Simulation summary

Formula  Symmetry  Functional  Lightness in the CIE L*a*b* color space  a* (CIELAB colour)  Yellowness (b*)  Chroma (C*ab)
Sr3GaAl3  C2/m  r2SCAN  76  -1  1  1